Calculated properties

We ran mBEEF on the (110) face of ordered MgSe0.5Te0.5 [P4/mmm] (11.4 Å film) and found that its specific surface energy is 0.15 J/m².
When a neutral O-site vacancy (next to 2 Ge and 1 Sn) in Ge2O8SiSn [Cmmm] (24-atom cell) is calculated with r2SCAN meta-GGA, the average outward breathing displacement of the defect's nearest neighbours is -0.174 Å and the largest displacement of a host atom is 0.684 Å.
We ran r2SCAN+D3(BJ)-ATM on In substituting for Ag in Ag2LaPd4 [I4/mmm] (1 in 8) and found that its DOS near E_F (about ±0.4 eV) is 0.353 states/eV per atom.
When a two-dimensional crystal of NiC4N2H8O4 [C2/m] (2 layers) is calculated with r2SCAN meta-GGA, the EA is 3.09 eV.